Computed values

r2SCAN gives HfTi2AlN in Cmcm an average volume per atom of 14.8 Å^3/atom.